clean tungsten (110) surface, reaction Si(OH)(OtBu)3 → C12H27O4Si* + H* (by C-H scission; Si(OH)(OtBu)3 = tris(tert-butoxy)(hydroxy)silane), in-plane cell area 1.13 nm²
functional: RPBE//r²SCAN+rVV10
remark: not checked against measurements
reaction energy (from the separated reactants to the adsorbed products): 1.20 eV

gas-phase reaction SnH3(CF3) → SnH2(CF3) + H
functional: PBE0-D3(BJ)
Sn-H distance to the leaving ligand in the reactant: 1.701 Å
total Wiberg-Mayer bond order to the leaving ligand: 0.95
relaxed force constant of the bond that breaks: 227 N/m
Bader charge on the leaving ligand in the reactant: -0.32 e
electronic dissociation energy to unrelaxed fragments: 322 kJ/mol

substitutional Ni at the Si site 4.2 Å below the Ru/Si-terminated CsCl-type RuSi(110) surface
functional: RPBE on rescaled rev-vdW-DF2 geometries
remark: the same calculation in rev-vdW-DF2 missed its lab check on pure metals
substitution energy (Ni taken from ferromagnetic solid Ni, Si returned to solid Si): 1.37 eV

the midpoint of the slip by 1/6[11-2] on (111) in a random fcc Cu0.917Ge0.083 alloy, without segregation
functional: r²SCAN
remark: rough
expansion normal to the fault: 0.05 Å

amorphous SiO2 with 4.1×10¹⁴ OH/cm², reaction O-[C4H12NSi]* + Ru(EtCp)2 → O-Ru(EtCp)* + [C4H12NSi]EtCp (Ru(EtCp)2 = bis(ethylcyclopentadienyl)ruthenium) at a full inhibitor layer of bis(dimethylamino)dimethylsilane (bound by SiMe2(NMe2)2 + H* → SiC4H12N* + C2H7N; 2.1 per nm²), less one molecule per cell,, lateral cell area 1.45 nm², under 10 Pa of gas
functional: transition-state theory on ωB97M-V//r²SCAN+rVV10
remark: not checked against measurements; a higher saddle may lie on the way; an unconfirmed saddle; one patch of a glass that a learned potential made; the reference layer relaxed to a lower form; the slab has a lower form; with estimated vibrations
log10 of the net rate per site in s⁻¹, ignoring competing reactions (150 °C): -40.8
log10 of the net rate per site in s⁻¹, ignoring competing reactions (250 °C): -33.7
log10 of the net rate per site in s⁻¹, ignoring competing reactions (350 °C): -28.8

wurtzite ZnO in P63mc, In substitutional on Zn (In_{Zn}), charge +1, atom: Zn with 4 O at 1.95 to 2.02 Å, 3.3 Å from the defect
functional: PBEsol ΔSCF on r²SCAN geometries
remark: such values missed their lab check, which had only other elements
core-level Zn 2p binding-energy shift (relative to the perfect crystal): 0.47 eV

clean RuAl(110) slab, surface Ru atom (bonded to H, 6 Al and 4 Ru; level with the adsorbate-free surface's top heavy atom) beside reacted RuCp2 (split into C10H9Ru (on Al and Ru) and H (on Ru)), surface coverage 1.00 nm⁻²
functional: r²SCAN on r²SCAN+rVV10 geometries
remark: other products may be lower
Bader charge of Ru (ground state): -1.65 e
Bader charge of Ru (with the core hole, counting its charge): -1.51 e

monoclinic (P21/c) HfO2 with Mg on 3.12% of the cation sites and compensating vacancies on 1.56% of the O sites, clamped to the polar phase's (001) plane at -3% biaxial strain, in its own lowest orientation, one quasi-random Hf31MgO63 cell
functional: r²SCAN+rVV10
remark: not checked against measurements
mean static permittivity (at fixed strain): 16.0
static permittivity normal to the film (at fixed strain, with its long axis along the film's normal and its twofold axis in the film's plane): 14.2
mean optical permittivity: 4.56
lowest principal static permittivity (at fixed strain): 13.7
middle principal static permittivity (at fixed strain): 16.7
highest principal static permittivity (at fixed strain): 17.7

amorphous In-Ga-Zn oxide (In:Ga:Zn = 4:2:3), O atom (bonded to 2 Ga and 1 Zn at 1.84 to 1.99 Å), defect-free, quenched sample 3
functional: r²SCAN with semicore states
remark: such values missed their lab check; a learned potential made the glass
quadrupole coupling C_Q of ¹⁷O: 5.32 MHz

rock-salt ZrN(001) / bcc Mo(110) junction, stacking from bottom to top, 4:6 coincidence cell, strain ≤ 1.5%, close-packed rows rotated by 11° from one crystal to the next
functional: RPBE
remark: the same calculation in r2SCAN missed its lab check; an idealized interface
work of adhesion (between the lower ZrN and the upper Mo): 1.83 J/m²

bond scission of adsorbed CH2CHCCHCHCHC that gives CHCHCCHCHCHC* and H* on rhodium (111)
functional: optB88-vdW//rev-vdW-DF2
remark: the same calculation in rev-vdW-DF2 missed its lab check
activation barrier from the adsorbed reactant: 0.52 eV

gas-phase dissociative ionization e⁻ + Sn(NEtMe)3 → Sn(NEtMe)2⁺ + NEtMe + 2 e⁻
functional: r²SCAN-D4//ωB97X-D3(BJ)
remark: not checked against measurements
thermochemical threshold energy at 0 K: 7.55 eV